Calculations on CuBe in Pm-3m (in tension along [110], other stresses relaxed) with r2SCAN meta-GGA (remark: past the first instability in r2SCAN) yield a d_min(Cu–Be) at peak stress (neighbor pairs of the unstrained lattice) of 2.29 Å, a length of the longest original Cu–Be bond at the stress maximum of 2.62 Å, a shortest Cu–Cu bond length at peak stress among bonds present in the unstrained crystal of 2.47 Å, a length of the longest original Cu–Cu bond at the stress maximum of 3.02 Å, a shortest Be–Be bond length at peak stress among bonds present in the unstrained crystal of 2.47 Å and a length of the longest original Be–Be bond at the stress maximum of 3.02 Å.